Simulation summary

| formula | space group | system | functional | remark | lattice constant c [Å] |
|---|---|---|---|---|---|
| Al2AsPS4Se4 | P-4, #81 | 2 + 2 superlattice | PBE+D3(BJ) | doubtful | 16.99 |